{"compound": "In5Ga3P4As4", "space_group": "Cm", "system": "Ru substituting for Ga (site 2 of 3), 1 in 6", "method": "WC", "remark": "doubtful: the moment doesn't fit the electron count, so bands are partly filled on this k-mesh", "calculated energy separation between the highest filled and lowest empty states [eV]": 0.000}
{"compound": "SrZnGa₂", "space_group": "Cmcm", "system": "(001) slab, 10.1 Å slab", "method": "r2SCAN+SOC", "N(E) within ~0.2 eV of EF [states/eV per atom]": 0.640}
{"compound": "Nb₂Ti₃C₅", "space_group": "C2/m", "system": "(100) slab, 13.3 Å slab", "method": "HISS", "N(E) within ~0.2 eV of EF [states/eV per atom]": 0.206}
{"compound": "Ni₃InAl₂", "space_group": "P4/mmm", "method": "r2SCAN meta-GGA", "mean atomic volume [Å^3/atom]": 12.9}
{"compound": "PbClI", "space_group": "P3m1", "system": "sheet, 2 layers", "method": "HSE12", "calculated minimum direct energy gap [eV]": 3.968}
{"compound": "ScAuZnIn", "space_group": "F-43m", "system": "(110) surface, 4.7 Å film", "method": "HSE06 hybrid DFT", "calculated band gap [eV]": 0.00}
{"compound": "InAlPSb", "space_group": "R3m", "system": "(11-20) slab, 6.3 Å slab", "method": "r2SCAN+rVV10", "E_vac − E_CBM [eV]": 4.67}
{"compound": "In4Al5GaAs8Bi2", "space_group": "C2", "method": "AK13", "conduction-band effective mass [mₑ]": 0.09}
{"compound": "In₅Bi", "space_group": "R32", "system": "(10-10) slab, 9.9 Å slab", "method": "DFT (PBEsol)", "remark": "doubtful: the cells may differ in a second way, such as a distortion that only some of them made, so their differences needn't come from the stated change", "work function Φ [eV]": 3.88}
{"compound": "GaAl3Sb4", "space_group": "Cc", "system": "Mg substituting for Al (site 1 of 3), 1 in 12", "method": "r2SCAN meta-GGA", "calculated largest energy gap near the Fermi level [eV]": 1.218, "calculated energy separation between the highest filled and lowest empty states [eV]": 0.000}
{"compound": "Ti₃TaGa₂C₂", "space_group": "P3m1", "method": "DFT (PBEsol)", "lowest ω_opt(Γ) (< 0 if imaginary) [cm^-1]": 81.21}
{"compound": "K₂MgH₄Cr₂O₁₀", "space_group": "P-1", "system": "Se atom occupying an O lattice site (SeO) (site 2 of 5), 1/20 substitution", "method": "RS-DDH", "calculated largest energy gap near the Fermi level [eV]": 4.403, "calculated energy separation between the highest filled and lowest empty states [eV]": 4.403}
{"compound": "CsMgInAs₂", "space_group": "C2/m", "system": "(010) slab, 6.6 Å slab", "method": "AM05", "specific surface energy [J/m^2]": 0.48}
{"compound": "SnGeBi₂Se₅", "space_group": "Cm", "system": "(010) slab, 8.7 Å slab", "method": "optB86b-vdW", "ionization potential (IP) [eV]": 4.87}
{"compound": "BSi2P", "space_group": "I-42d", "system": "(110) surface, 15.8 Å film", "method": "r2SCAN meta-GGA", "remark": "doubtful", "work function Φ [eV]": 4.85}
{"compound": "Co₅Si", "space_group": "P4/mmm", "system": "(110) slab, 9.1 Å slab", "method": "HSE06 hybrid DFT", "remark": "doubtful: it includes the strain energy of another functional's geometry", "specific surface energy [J/m^2]": 1.46}
{"compound": "WMo₂SSe₅", "space_group": "Cm", "method": "PET-OMAD-S+D3(BJ) (machine-learned potential)", "lowest ω_opt(Γ) (< 0 if imaginary) [cm^-1]": 102.4}
{"compound": "2Ha-TaSe₂", "system": "Ru atom occupying a Ta lattice site (RuTa), 1/8 substitution", "method": "optB88-vdW", "remark": "doubtful: it includes the strain energy of another functional's geometry", "energy of substitution [eV]": 0.66}
{"compound": "TaNi₅", "space_group": "C2/m", "system": "(100) slab, 11.4 Å slab", "method": "r2SCAN meta-GGA", "work function Φ [eV]": 4.67}
{"compound": "Mo2V2S7Te", "space_group": "P3m1", "system": "neutral Mo vacancy (6-fold site), 36-atom cell", "method": "PBEsol+DMFT", "maximum long-time d-shell magnetic moment in the paramagnetic phase [μB]": 0.517, "largest instantaneous d-shell moment m_inst [μB]": 1.823}
{"compound": "V₂MoMn", "space_group": "P4/mmm", "method": "r2SCAN meta-GGA", "unit-cell edge length a [angstrom]": 4.186, "lattice parameter c [angstrom]": 2.974}
{"compound": "Ta₄NbGe₃", "space_group": "I4/mcm", "system": "(001) slab, 11.4 Å slab", "method": "DFT (PBEsol)", "N(E) within ~0.2 eV of EF [states/eV per atom]": 0.541}
{"compound": "Mg₄Ag₃Sn", "space_group": "R-3m", "system": "neutral Sn vacancy defect (VSn), 32-site supercell", "method": "DFT (PBEsol)", "N(E) within ~0.4 eV of EF [states/eV per atom]": 0.305}
{"compound": "Pd₂Au₃Sn₂", "space_group": "C2/m", "system": "(100) slab, 9.2 Å slab", "method": "HSE06 hybrid DFT", "work function Φ [eV]": 4.57}
{"compound": "LaRh₂ZnSi", "space_group": "P4/nmm", "system": "neutral H in an interstitial position (Hᵢ), 30-site supercell", "method": "r2SCAN+rVV10+SOC", "N(E) within ~0.4 eV of EF [states/eV per atom]": 0.411}
{"compound": "alpha-PbO2-type GeO₂", "space_group": "Pbcn", "system": "Na atom occupying a Ge lattice site (NaGe), 1/16 substitution", "method": "TM", "remark": "doubtful: it includes the strain energy of another functional's geometry", "energy of substitution [eV]": 6.88}
{"compound": "MgCN2", "space_group": "Pnma", "system": "S substituting for N (site 2 of 2), 1 in 16", "method": "optB88-vdW", "remark": "doubtful: it includes the strain energy of another functional's geometry", "energy of substitution [eV]": 3.23}
{"compound": "GeTiTe3", "system": "neutral Te-on-Ti antisite in a sheet, 30-atom cell, from the pure elements", "method": "HSE06 hybrid DFT", "remark": "doubtful: it includes the strain energy of another functional's geometry", "E_f [eV]": 0.33}
{"compound": "ZrRhCuIn", "system": "film with its surfaces parallel to the (110) planes, thickness ≈ 9 Å", "method": "vdW-DF-cx", "N(E) within ~0.2 eV of EF [states/eV per atom]": 0.713}
{"compound": "Ca₂Al₂O₅", "space_group": "Ima2", "system": "Ta atom occupying an Al lattice site (TaAl) (4-fold site), 1/8 substitution", "method": "DD-r2SCANH", "remark": "doubtful", "calculated largest energy gap near the Fermi level [eV]": 3.922}
{"compound": "Ti₃Pd₄In₂", "space_group": "P-3m1", "system": "(10-10) slab, 15.4 Å slab", "method": "r2SCAN meta-GGA", "avg. NN distance rNN [angstrom]": 2.683, "geometric slab thickness excluding atomic radii [angstrom]": 14.11, "closest atom–atom distance [angstrom]": 2.621}
{"compound": "KSrNb₂O₆", "space_group": "Cmmm", "system": "C atom occupying an O lattice site (CO) (site 1 of 2), 1/18 substitution", "method": "r2SCAN meta-GGA", "N(E) within ~0.4 eV of EF [states/eV per atom]": 0.134}